Simulation summary

At the optB88-vdW level, intermetallic BaPtAu4 (space group Cmmm) (external pressure of 4 GPa) shows a density of electronic states g(E) within roughly 0.2 eV on either side of the Fermi level of 0.291 states/eV per atom.
According to rVV10, ordered TiAuCuIn0.5Al0.5 (space group P-4m2) has a density of electronic states g(E) within roughly 0.2 eV on either side of the Fermi level of 0.560 states/eV per atom.
At the HSE level, TaB (tantalum monoboride) (space group Cmcm) (under +1.5% shear between [100] and [010]) shows a density of electronic states g(E) within roughly 0.2 eV on either side of the Fermi level of 0.187 states/eV per atom, an average band velocity magnitude at EF of 7.346 10⁵ m/s, a strain energy per atom of 1.997 meV atom⁻¹ and a tangential stress of 3.832 GPa.
At the r²SCAN level, intermetallic TiRu2 (space group P-6m2) (in the unit cell of MoRu2) shows a density of electronic states g(E) within roughly 0.2 eV on either side of the Fermi level of 1.065 states/eV per atom, a Drude plasma energy ħω_p averaged over directions of 4.890 eV, a bare in-plane plasma frequency ωp,ab of 5.540 eV, an unscreened plasma frequency along c of 3.219 eV, a ρ × λ (directional average) of 8.166 10⁻¹⁶ Ω m² and an in-plane ρ0 × λ (⊥ c) of 7.137 10⁻¹⁶ Ω m².
According to vdW-DF2, intermetallic TiVW (space group P4/nmm) has a density of electronic states g(E) within roughly 0.2 eV on either side of the Fermi level of 1.663 states/eV per atom.
According to r²SCAN, Hf2Ti2O (space group P-3m1) (on the lattice of Hf2Zr2O) has a density of electronic states g(E) within roughly 0.2 eV on either side of the Fermi level of 0.867 states/eV per atom.
According to HISS, CsCl-type PdAl ((001) in-plane biaxial strain of +2.4%, no out-of-plane cell relaxation) has a density of electronic states g(E) within roughly 0.2 eV on either side of the Fermi level of 0.250 states/eV per atom, an average band velocity magnitude at EF of 13.35 10⁵ m/s, a strain energy per atom of 17.82 meV atom⁻¹ and an average in-plane stress (tensile positive) of 7.779 GPa.
According to HSE, BaLa3 (space group P4/mmm) has a density of electronic states g(E) within roughly 0.2 eV on either side of the Fermi level of 1.398 states/eV per atom and an average band velocity magnitude at EF of 3.059 10⁵ m/s.